We ran DFT-HSE06 on AlGaSb2O8 (space group P2, no. 3) (under biaxial strain of -0.5% in the (001) plane) and found that its theoretical min. direct gap is 3.774 eV.

We ran MVS on Zn5Se2Te3 (space group I-4m2, no. 119) and found that its theoretical min. direct gap is 2.409 eV.

We ran DFT-r2SCAN on silver gallium selenide (space group I-42d, no. 122) (in the AgGaS2 lattice) and found that its theoretical min. direct gap is 1.272 eV. Experiment gives unstrained AgGaSe2 (I-42d) a band gap of 1.83 eV.

We ran DFT-PBEsol on Mg5CdO6 (space group P-3m1) (on the lattice of Mg5ZnO6) and found that its theoretical min. direct gap is 2.873 eV.